Relaxed structures from a DFT study of Mg on Ga's site at the Sb core of the 30° Shockley partial in GaSb (F-43m)

They can include metastable forms and reference structures, such as a clean host or a free molecule. Learned potentials proposed many of the starting structures, and made any amorphous part.

The defect in the dipole's cell (Ga287MgSb288, charge -1), relaxed in r2SCAN:
576
Lattice="23.1983 -21.2788 1.0439 21.9976 21.2788 -0.9209 0 0 17.3492" pbc="T T T"
Sb 13.518 10.195 -0.397
Ga 16.044 11.061 -0.254
Ga 31.075 11.068 -0.31
Sb 18.601 6.634 -0.201
Sb 26.126 6.623 -0.165
Ga 21.11 7.509 -0.166
Ga 28.621 7.504 -0.222
Sb 21.084 10.165 -0.178
Sb 28.591 10.155 -0.225
Ga 23.59 11.046 -0.172
Sb 16.072 13.725 -0.223
Ga 26.092 14.589 -0.162
Ga 18.653 3.976 -0.13
Ga 26.196 3.971 -0.107
Sb 23.592 13.702 -0.133
Ga 18.595 14.599 -0.146
Sb 26.122 17.244 -0.084
Sb 18.66 17.256 -0.056
Ga 16.461 0.419 0.026
Ga 21.182 18.154 -0.027
Sb 14.043 -0.495 0.141
Ga 23.825 0.43 0.053
Sb 19 -3.989 0.234
Ga 14.05 -3.131 0.296
Ga 29.064 -3.093 0.263
Sb 34.227 -3.872 0.431
Ga 11.614 -6.816 0.509
Ga 34.21 -6.558 0.531
Sb 11.636 -4.208 0.524
Sb 9.082 -7.581 0.646
Ga 6.61 -3.123 0.78
Ga 36.774 -3.034 0.928
Sb 6.625 -0.445 0.924
Ga 4.197 0.481 1.035
Sb 44.597 -0.458 1.18
Ga 42.122 0.445 1.246
Sb 4.565 3.121 1.3
Sb 36.934 -0.389 1.405
Ga 7.127 3.98 1.378
Sb 7.182 6.646 1.475
Ga 37.317 4.056 1.622
Sb 12.302 3.164 1.742
Sb 37.355 6.694 1.66
Ga 9.716 7.511 1.685
Ga 12.255 11.102 1.748
Sb 34.831 3.222 1.825
Ga 32.36 7.566 1.8
Sb 32.342 10.203 1.83
Ga 14.819 4.006 1.918
Sb 29.885 6.636 1.937
Sb 14.822 6.662 1.852
Sb 17.316 10.189 1.93
Ga 29.944 3.981 2.005
Sb 22.367 6.62 2.012
Ga 17.334 7.533 1.951
Ga 24.868 7.5 2.005
Sb 24.837 10.152 1.994
Ga 27.335 11.031 1.952
Ga 19.83 11.06 1.988
Sb 19.843 13.717 2.027
Sb 27.325 13.679 1.987
Ga 22.353 14.599 2.047
Sb 10.361 -0.684 2.053
Sb 32.52 -0.432 2.131
Sb 19.931 3.085 2.061
Sb 27.46 3.089 2.064
Ga 22.431 3.966 2.075
Sb 22.404 17.255 2.136
Ga 24.912 18.152 2.113
Sb 25.132 -0.454 2.21
Ga 20.078 0.434 2.245
Ga 27.622 0.436 2.167
Ga 22.767 -17.268 2.348
Sb 17.592 -0.449 2.292
Mg 12.795 0.529 2.349
Sb 20.264 -18.169 2.382
Sb 22.835 -14.613 2.429
Ga 25.347 -13.727 2.439
Ga 22.83 -6.641 2.441
Sb 22.769 -3.987 2.372
Ga 17.745 -3.1 2.402
Ga 25.27 -3.106 2.374
Ga 17.85 -13.71 2.496
Sb 17.855 -11.062 2.524
Sb 25.371 -11.068 2.472
Ga 20.352 -10.177 2.475
Ga 27.886 -10.186 2.517
Sb 20.329 -7.525 2.459
Sb 27.878 -7.526 2.491
Ga 15.315 -6.652 2.543
Sb 15.264 -4.003 2.495
Sb 30.352 -3.974 2.476
Ga 32.862 -3.05 2.528
Ga 30.392 -6.633 2.572
Ga 10.314 -3.256 2.619
Sb 32.938 -11.087 2.68
Ga 12.85 -10.218 2.666
Sb 12.836 -7.579 2.701
Sb 35.477 -7.496 2.736
Ga 34.81 0.709 2.66
Ga 7.817 -6.725 2.832
Sb 7.832 -4.09 2.893
Ga 38.01 -6.651 2.98
Ga 8.107 0.407 2.98
Sb 38.065 -3.989 3.069
Ga 40.615 -3.126 3.166
Sb 3.05 -0.459 3.218
Ga 0.578 0.452 3.286
Sb 40.889 -0.472 3.399
Ga 38.423 0.395 3.502
Sb 8.433 3.041 3.522
Sb 38.539 3.086 3.733
Ga 36.111 7.56 3.848
Ga 10.996 3.914 3.878
Sb 10.983 6.6 3.899
Sb 13.516 10.185 3.946
Ga 33.625 4.173 3.986
Sb 33.589 6.779 3.981
Ga 13.511 7.504 3.995
Ga 31.092 11.053 4.025
Sb 16.119 3.069 4.134
Sb 18.59 6.621 4.135
Ga 28.631 7.516 4.112
Sb 28.596 10.166 4.11
Ga 16.038 11.065 4.087
Sb 16.06 13.731 4.121
Sb 31.207 3.094 4.157
Ga 18.634 3.958 4.203
Ga 26.198 3.969 4.227
Sb 26.137 6.624 4.169
Ga 21.101 7.502 4.173
Sb 21.083 10.161 4.158
Ga 23.59 11.046 4.166
Sb 23.602 13.704 4.203
Ga 18.584 14.598 4.2
Ga 26.106 14.592 4.174
Ga 31.276 0.412 4.31
Sb 23.707 3.085 4.253
Sb 18.64 17.256 4.296
Sb 26.157 17.251 4.252
Ga 21.16 18.151 4.319
Sb 21.392 -0.452 4.396
Sb 28.806 -0.452 4.391
Ga 23.876 0.434 4.371
Sb 24 -18.163 4.509
Ga 26.523 -17.264 4.523
Ga 21.506 -3.104 4.532
Ga 16.279 0.413 4.463
Ga 19.022 -17.274 4.57
Sb 19.085 -14.617 4.645
Sb 26.598 -14.606 4.611
Ga 21.585 -13.726 4.607
Sb 21.601 -11.069 4.64
Ga 24.107 -10.184 4.637
Sb 24.089 -7.528 4.619
Ga 19.075 -6.645 4.631
Ga 26.599 -6.65 4.645
Sb 19.017 -3.994 4.565
Sb 26.543 -3.995 4.566
Ga 29.048 -3.097 4.607
Ga 29.124 -13.726 4.676
Sb 29.158 -11.06 4.7
Ga 16.607 -10.183 4.704
Sb 16.583 -7.537 4.696
Ga 14.034 -3.159 4.703
Sb 13.821 -0.552 4.656
Sb 14.12 -11.087 4.799
Ga 31.681 -10.17 4.821
Sb 31.697 -7.494 4.766
Sb 34.246 -3.875 4.766
Ga 11.547 -6.648 4.855
Ga 34.219 -6.561 4.865
Sb 11.526 -3.985 4.861
Sb 9.073 -7.58 4.982
Ga 6.67 -3.148 5.108
Ga 36.817 -3.078 5.244
Sb 6.911 -0.482 5.21
Ga 34.9 0.702 5.173
Ga 4.418 0.45 5.339
Sb 44.509 -0.459 5.554
Ga 42.032 0.447 5.634
Sb 4.598 3.109 5.628
Sb 37.183 -0.46 5.688
Ga 7.146 3.973 5.678
Sb 7.193 6.642 5.799
Ga 37.344 4.061 5.918
Sb 37.364 6.697 5.993
Ga 9.718 7.519 6.022
Sb 34.874 3.2 6.075
Ga 12.255 11.105 6.086
Sb 12.318 3 6.159
Sb 14.793 6.611 6.195
Ga 32.352 7.575 6.185
Sb 32.339 10.209 6.19
Ga 14.836 3.938 6.276
Ga 29.935 3.986 6.303
Sb 22.373 6.623 6.347
Sb 29.878 6.64 6.276
Ga 17.313 7.501 6.287
Ga 24.874 7.502 6.337
Sb 17.305 10.165 6.264
Sb 24.84 10.155 6.33
Ga 19.822 11.043 6.323
Ga 27.339 11.033 6.292
Sb 27.328 13.682 6.332
Sb 32.748 -0.375 6.41
Sb 19.938 3.087 6.391
Sb 27.452 3.089 6.404
Ga 22.437 3.968 6.408
Sb 19.844 13.703 6.36
Ga 22.354 14.592 6.379
Ga 24.919 18.155 6.438
Ga 20.139 0.438 6.55
Ga 27.572 0.436 6.549
Sb 22.412 17.25 6.462
Sb 17.67 -0.46 6.574
Sb 25.096 -0.457 6.576
Sb 20.248 -18.167 6.725
Ga 22.757 -17.267 6.69
Sb 22.767 -3.99 6.715
Ga 17.761 -3.113 6.73
Ga 25.266 -3.108 6.715
Sb 22.829 -14.611 6.769
Ga 17.857 -13.707 6.828
Ga 25.34 -13.719 6.778
Sb 25.371 -11.061 6.808
Ga 20.354 -10.178 6.815
Sb 20.328 -7.526 6.803
Sb 27.888 -7.516 6.827
Ga 22.828 -6.644 6.782
Sb 15.294 -4.052 6.84
Sb 30.375 -3.952 6.806
Ga 32.89 -3.011 6.849
Ga 12.616 0.398 6.812
Sb 17.856 -11.06 6.864
Ga 27.888 -10.178 6.856
Ga 15.332 -6.692 6.884
Ga 30.405 -6.617 6.905
Sb 32.939 -11.083 7.021
Ga 12.85 -10.225 6.968
Sb 12.84 -7.588 6.965
Sb 35.471 -7.495 7.078
Ga 10.319 -3.262 7.142
Ga 7.823 -6.724 7.175
Ga 38.002 -6.646 7.332
Sb 7.825 -4.085 7.265
Sb 38.045 -3.983 7.438
Ga 40.589 -3.115 7.518
Sb 3.104 -0.453 7.48
Ga 7.955 0.469 7.495
Ga 0.63 0.454 7.563
Sb 10.312 -0.67 7.765
Sb 40.766 -0.452 7.796
Ga 38.28 0.484 7.942
Sb 8.397 3.087 7.877
Sb 38.51 3.142 8.085
Ga 10.987 3.886 8.246
Sb 10.983 6.578 8.223
Ga 36.11 7.564 8.183
Ga 33.64 4.01 8.297
Sb 33.625 6.665 8.306
Ga 13.508 7.498 8.333
Sb 13.515 10.179 8.281
Sb 28.592 10.156 8.45
Ga 16.041 11.052 8.421
Ga 31.076 11.068 8.366
Sb 16.166 3.081 8.486
Sb 31.173 3.123 8.482
Ga 18.666 3.977 8.542
Sb 18.601 6.633 8.472
Sb 26.127 6.624 8.509
Ga 21.111 7.509 8.509
Ga 28.622 7.505 8.453
Sb 21.084 10.165 8.496
Ga 23.591 11.046 8.503
Sb 16.069 13.717 8.453
Sb 23.594 13.702 8.542
Ga 18.592 14.594 8.529
Ga 26.095 14.588 8.513
Ga 31.405 0.481 8.552
Sb 23.704 3.083 8.592
Ga 26.196 3.972 8.567
Sb 26.124 17.244 8.592
Sb 18.658 17.253 8.619
Ga 21.181 18.152 8.648
Sb 28.914 -0.442 8.686
Ga 16.473 0.444 8.74
Ga 23.836 0.431 8.73
Sb 24.012 -18.163 8.838
Ga 26.535 -17.266 8.847
Sb 21.353 -0.453 8.756
Ga 19.019 -17.271 8.915
Sb 26.601 -14.609 8.939
Ga 21.582 -13.726 8.946
Sb 19.01 -3.994 8.91
Sb 26.556 -3.985 8.9
Ga 21.501 -3.106 8.873
Ga 29.064 -3.091 8.936
Sb 14.032 -0.485 8.883
Sb 19.081 -14.615 8.984
Ga 29.129 -13.738 9.005
Sb 21.605 -11.069 8.977
Sb 29.158 -11.068 9.034
Ga 16.599 -10.199 9.049
Ga 24.11 -10.182 8.975
Sb 16.577 -7.552 9.05
Sb 24.099 -7.526 8.954
Ga 19.066 -6.647 8.973
Ga 26.608 -6.642 8.979
Ga 14.046 -3.149 8.999
Sb 14.097 -11.067 9.138
Sb 31.689 -7.493 9.107
Sb 34.226 -3.873 9.106
Ga 31.678 -10.17 9.16
Ga 11.616 -6.827 9.184
Ga 34.209 -6.559 9.206
Sb 11.632 -4.214 9.194
Sb 9.082 -7.581 9.321
Ga 6.615 -3.131 9.451
Ga 36.773 -3.034 9.602
Sb 6.657 -0.453 9.606
Ga 4.22 0.477 9.718
Sb 44.596 -0.46 9.856
Ga 42.121 0.444 9.92
Sb 4.57 3.12 9.976
Ga 7.129 3.984 10.043
Sb 36.932 -0.389 10.079
Sb 7.181 6.648 10.147
Ga 37.316 4.055 10.297
Sb 37.355 6.692 10.334
Ga 9.72 7.498 10.356
Ga 12.255 11.098 10.421
Sb 12.357 3.04 10.496
Sb 34.83 3.222 10.5
Sb 14.807 6.631 10.53
Ga 32.361 7.566 10.475
Sb 32.343 10.204 10.505
Ga 14.865 3.968 10.616
Sb 29.887 6.637 10.612
Ga 17.325 7.512 10.626
Sb 17.309 10.174 10.605
Ga 27.341 11.038 10.627
Sb 10.373 -0.676 10.69
Sb 19.94 3.089 10.737
Sb 27.461 3.09 10.738
Ga 22.44 3.969 10.749
Ga 29.945 3.982 10.679
Sb 22.371 6.623 10.687
Ga 24.872 7.504 10.679
Sb 24.842 10.158 10.668
Ga 19.825 11.051 10.662
Sb 19.84 13.71 10.702
Sb 27.334 13.689 10.662
Ga 22.351 14.595 10.722
Sb 32.518 -0.431 10.805
Ga 27.63 0.438 10.841
Sb 22.404 17.252 10.81
Ga 24.912 18.151 10.789
Sb 25.143 -0.454 10.885
Ga 20.102 0.44 10.922
Ga 22.767 -17.269 11.022
Sb 22.777 -3.99 11.048
Ga 25.277 -3.106 11.049
Sb 17.618 -0.451 10.972
Ga 12.741 0.437 10.972
Sb 20.263 -18.169 11.056
Sb 22.834 -14.613 11.103
Ga 25.344 -13.727 11.112
Sb 25.369 -11.068 11.146
Ga 20.355 -10.182 11.149
Sb 20.336 -7.53 11.134
Ga 22.835 -6.644 11.116
Sb 30.35 -3.97 11.149
Ga 17.758 -3.106 11.078
Ga 17.852 -13.718 11.171
Sb 17.86 -11.072 11.201
Ga 27.883 -10.185 11.189
Sb 27.877 -7.525 11.165
Ga 15.32 -6.666 11.222
Ga 30.389 -6.627 11.245
Sb 15.277 -4.013 11.176
Ga 32.861 -3.048 11.202
Ga 12.852 -10.22 11.341
Ga 10.345 -3.264 11.303
Ga 34.809 0.709 11.335
Sb 32.94 -11.096 11.352
Sb 12.838 -7.58 11.378
Sb 35.476 -7.499 11.41
Ga 7.83 -6.712 11.507
Sb 7.846 -4.069 11.569
Ga 38.009 -6.653 11.654
Sb 38.064 -3.991 11.743
Ga 8.113 0.45 11.671
Ga 40.613 -3.127 11.84
Sb 3.053 -0.459 11.892
Ga 0.58 0.453 11.959
Sb 40.886 -0.473 12.072
Ga 38.421 0.395 12.175
Sb 8.434 3.069 12.202
Sb 38.538 3.085 12.408
Ga 36.112 7.559 12.523
Ga 11.007 3.88 12.596
Sb 10.992 6.577 12.56
Sb 13.515 10.181 12.619
Ga 33.625 4.173 12.661
Sb 33.589 6.779 12.656
Ga 13.513 7.499 12.673
Ga 31.095 11.058 12.7
Sb 16.146 3.086 12.832
Sb 31.207 3.094 12.832
Sb 18.595 6.627 12.813
Sb 26.14 6.626 12.844
Ga 21.106 7.506 12.848
Ga 28.634 7.519 12.786
Sb 21.085 10.164 12.832
Sb 28.599 10.17 12.785
Ga 23.592 11.049 12.841
Ga 16.038 11.061 12.761
Sb 16.059 13.728 12.795
Ga 26.11 14.595 12.849
Sb 23.712 3.087 12.929
Ga 18.66 3.968 12.887
Ga 26.202 3.972 12.903
Sb 23.605 13.707 12.877
Ga 18.583 14.596 12.874
Sb 26.16 17.255 12.926
Ga 23.892 0.436 13.044
Ga 31.277 0.413 12.986
Sb 18.638 17.254 12.97
Ga 21.158 18.15 12.992
Sb 21.413 -0.453 13.067
Sb 28.808 -0.451 13.068
Ga 16.291 0.439 13.108
Sb 24 -18.162 13.183
Ga 19.022 -17.275 13.246
Ga 26.523 -17.263 13.196
Sb 19.025 -3.998 13.241
Sb 26.545 -3.995 13.243
Ga 21.514 -3.106 13.205
Sb 13.785 -0.472 13.243
Sb 19.086 -14.619 13.321
Sb 26.595 -14.605 13.284
Ga 21.585 -13.727 13.282
Ga 29.12 -13.723 13.348
Sb 21.602 -11.07 13.316
Ga 24.107 -10.185 13.312
Sb 24.091 -7.529 13.295
Ga 19.082 -6.649 13.303
Ga 26.6 -6.65 13.32
Ga 14.015 -3.123 13.338
Ga 29.049 -3.095 13.283
Sb 29.156 -11.057 13.371
Ga 16.611 -10.191 13.377
Sb 16.592 -7.547 13.368
Sb 31.695 -7.488 13.435
Sb 34.246 -3.873 13.439
Sb 14.121 -11.088 13.475
Ga 31.678 -10.163 13.485
Ga 11.552 -6.647 13.533
Ga 34.218 -6.558 13.537
Sb 11.525 -3.978 13.553
Sb 9.076 -7.574 13.659
Ga 6.674 -3.141 13.787
Ga 34.899 0.703 13.847
Ga 36.816 -3.077 13.917
Sb 6.92 -0.474 13.892
Ga 4.42 0.452 14.011
Sb 44.505 -0.46 14.223
Ga 42.029 0.447 14.305
Sb 4.595 3.112 14.302
Sb 37.183 -0.46 14.363
Ga 7.138 3.982 14.367
Sb 7.19 6.651 14.469
Ga 37.344 4.061 14.593
Sb 34.874 3.2 14.749
Sb 37.365 6.697 14.669
Ga 9.714 7.536 14.67
Ga 12.255 11.11 14.756
Sb 12.312 3.02 14.863
Sb 14.794 6.615 14.873
Ga 32.353 7.576 14.859
Sb 17.306 10.167 14.939
Sb 32.34 10.211 14.864
Ga 14.839 3.943 14.968
Ga 29.935 3.986 14.978
Sb 22.375 6.625 15.022
Sb 29.879 6.641 14.951
Ga 17.314 7.504 14.965
Ga 24.875 7.503 15.011
Sb 24.841 10.156 15.004
Ga 19.823 11.045 14.998
Ga 27.339 11.034 14.966
Sb 19.844 13.704 15.034
Sb 27.328 13.683 15.007
Sb 32.748 -0.375 15.086
Sb 19.945 3.09 15.075
Sb 27.453 3.09 15.08
Ga 22.443 3.971 15.086
Ga 22.354 14.593 15.053
Sb 22.411 17.251 15.135
Ga 24.918 18.157 15.112
Sb 17.675 -0.458 15.219
Ga 20.143 0.44 15.204
Ga 27.573 0.437 15.226
Sb 25.097 -0.457 15.254
Sb 20.248 -18.168 15.4
Ga 22.756 -17.266 15.364
Sb 22.829 -14.61 15.444
Sb 22.768 -3.99 15.392
Ga 17.758 -3.111 15.396
Ga 25.267 -3.108 15.39
Ga 17.858 -13.708 15.504
Ga 25.34 -13.718 15.453
Sb 17.857 -11.06 15.541
Sb 25.371 -11.06 15.484
Ga 20.354 -10.177 15.49
Ga 27.889 -10.178 15.531
Sb 20.329 -7.525 15.479
Sb 27.888 -7.516 15.503
Ga 15.33 -6.677 15.536
Ga 22.829 -6.644 15.458
Sb 15.285 -4.033 15.483
Sb 30.376 -3.952 15.481
Ga 32.891 -3.011 15.524
Ga 12.584 0.409 15.475
Ga 12.851 -10.222 15.642
Sb 12.843 -7.584 15.642
Ga 30.406 -6.618 15.579
Sb 32.937 -11.07 15.677
Sb 35.472 -7.49 15.75
Ga 10.311 -3.248 15.835
Ga 7.822 -6.721 15.853
Sb 7.822 -4.083 15.944
Ga 38.003 -6.644 16.004
Sb 38.045 -3.981 16.111
Sb 3.093 -0.451 16.146
Ga 40.589 -3.114 16.192
Ga 0.622 0.456 16.231
Ga 7.953 0.479 16.181
Sb 10.294 -0.668 16.476
Sb 40.767 -0.451 16.47
Ga 38.281 0.484 16.616
Sb 8.396 3.102 16.554
Sb 38.511 3.143 16.76
Ga 10.964 3.981 16.908
Sb 10.97 6.644 16.872
Ga 36.11 7.566 16.858
Ga 33.64 4.01 16.972
Sb 33.625 6.666 16.98
Ga 13.51 7.518 17.007
Ga 31.404 0.48 17.229
Sb 16.157 3.071 17.17
Sb 31.174 3.123 17.158
Sb 23.703 3.083 17.27
Sb 21.337 -0.452 17.426
Sb 28.913 -0.443 17.363
Sb 24.01 -18.162 17.511
Ga 26.532 -17.264 17.523
Ga 21.493 -3.103 17.545
Ga 19.019 -17.269 17.591
Sb 26.603 -14.607 17.613
Ga 21.583 -13.725 17.622
Sb 24.098 -7.525 17.631
Ga 19.061 -6.642 17.645
Sb 26.555 -3.985 17.577
Sb 19.081 -14.613 17.661
Ga 29.131 -13.737 17.682
Sb 21.605 -11.068 17.653
Sb 29.159 -11.067 17.709
Ga 16.595 -10.186 17.718
Ga 24.111 -10.181 17.651
Sb 16.568 -7.537 17.714
Ga 26.608 -6.642 17.655
Sb 14.097 -11.065 17.812
Ga 31.681 -10.172 17.83
Sb 31.691 -7.495 17.779
